Calculated properties

Crystal & Space group & System & Theory & Surface energy [J/m2] \\
\hline
GeTe (germanium telluride) & Pnma, no. 62 & (1 0 0) face, thickness t = 6.0 Å & MACE-MPA-0 (machine-learned potential) & 0.10 \\